DFT results

cubic Pd-Ga compound PdGa (space group P2₁3), (201) face; r²SCAN; work function φ 4.64 eV
rhombohedral Y-Ni-Rh-Pd compound Y₄NiRh₂Pd (space group R3̄m), (112̄0) face, spin polarisation off; GGA-PBEsol; surface energy σ 1.25 J/m2
cubic magnesium vanadium oxide Mg₃VO₄ (space group Pm3̄m), temperature: 300, grain: 20; r2SCAN+U; four-phonon scattering fraction for heat-carrying modes at 300 K from the Boltzmann transport equation with r2SCAN+U 8.4 %; Λ_50 (r2SCAN+U phonon BTE, 300 K) 83.1 nm
tetragonal ordered Hg₀.₅Cd₀.₅AsP (space group P4₁), (113) face; r²SCAN (remark: perhaps lowered by a distortion); surface energy σ 0.52 J/m2
HfMoTe2SeS (space group P-3m1), temperature: 300, doping: 20; r²SCAN; n-type Fermi surface complexity factor N_v*K* at 10²⁰ cm⁻³ and 300 K 3.7; best-to-worst-axis S²σ ratio at 300 K, at the electron concentration that maximises the best-axis S²σ 1000; Fermi surface complexity factor at 300 K for a hole concentration of 10²⁰ cm⁻³ 0.4
cubic Th-Co-Bi compound ThCoBi (space group F4̄3m); r²SCAN; volumetric mass density 11.56 g/cm^3; energy relative to competing phases 61 meV/atom; cohesive energy per atom 4.76 eV/atom
rhombohedral cobalt tin telluride Co₂Sn₃Te₃ (space group R3̄), (43̄1̄1) face, spin polarisation off; r²SCAN (remark: may be polar); surface energy σ 0.79 J/m2
MnAg3 (space group Cmmm); phonons alone in PBEsol, with the spins held in order, at 300 K; phonon-limited electrical resistivity at 300 K 12.73 micro-ohm cm; mean free path of conduction electrons at 300 K limited by lattice vibrations alone 12.3 nm
tetragonal K-Au-Zn compound K₂Au₂Zn (space group I4/mmm); r2SCAN, for the best-conducting or the mean polarisation; lowest plasmon excitation energy (polarization-averaged or polarized along the best-conducting direction) 7.91 eV
Pt2TiO6 (space group P-31m); Boltzmann equation in r2SCAN+rVV10; ratio of coherence conductivity κ_c to total lattice thermal conductivity κ_L at 300 K (BTE with the r2SCAN functional) 3.82 %; ratio of maximum to minimum directional lattice thermal conductivity at 300 K from the Boltzmann transport equation with the r2SCAN functional 4.78; lowest directional κ_L at 300 K (r2SCAN, phonon BTE) 3.60 W m⁻¹ K⁻¹; mean relative phonon linewidth at 300 K (BTE, r2SCAN) 1.93 %; directionally averaged lattice thermal conductivity κ_L at 300 K from the r2SCAN phonon BTE 12.66 W m⁻¹ K⁻¹
MgSi2B2 (space group P-3m1); DFT-LDA; incompressibility 128 GPa
monoclinic silver zinc oxide Ag₂ZnO₂ (space group C2/c); r²SCAN; average volume per atom 16.6 Å^3/atom